DFT results

vanadium diselenide (P21/m, no. 11)
functional: r2SCAN+rVV10
⟨q_Bader⟩(V): 1.40 e
⟨q_Bader⟩(Se): -0.70 e

orthorhombic chromium molybdate
functional: r2SCAN+U
V/N: 16 Å³ per atom

SrSb3 (C2/m)
functional: r2SCAN+rVV10
ε′(633 nm): 18
imaginary part of the dielectric constant at a wavelength of 633 nm: 18

C22H20N2O18U2 (P-1, no. 2)
functional: r2SCAN+rVV10
hole effective mass at 9° from the b axis: 4.2 mₑ
m_h* at 17° from [111]: 9.1 mₑ
m_h* at 20° from [10−1]: 39 mₑ

Sc4Ge2Sb (I-42d)
functional: r2SCAN
remark: metallic, and in good metals electrons carry most of the heat
Pugh ratio (K/G): 1.79
longitudinal elastic wave velocity (v_l): 5.36 km s⁻¹
transverse speed of sound: 3.03 km s⁻¹
mean acoustic wave velocity: 3.37 km s⁻¹
Debye characteristic temperature: 362 K
theoretical minimum κ_L: 0.83 W m⁻¹ K⁻¹

Rb3ZnH5 (I4/mcm, no. 140)
functional: r2SCAN
ab-plane hole mass: 1.4 mₑ
c-axis hole effective mass: 0.99 mₑ

RbNa(BF4)2 (R-3m, no. 166)
functional: r2SCAN
energy above the hull (EAH): 0.0 meV/atom
cohesive energy: 4.99 eV per atom
density ρ: 3.05 g/cm^3

sodium nickel fluoride (Pnma, no. 62)
functional: r2SCAN+U
Pugh ratio (K/G): 2.08
longitudinal elastic wave velocity (v_l): 5.76 km s⁻¹
transverse speed of sound: 3.12 km s⁻¹
mean acoustic wave velocity: 3.48 km s⁻¹
Debye characteristic temperature: 462 K
theoretical minimum κ_L: 1.3 W m⁻¹ K⁻¹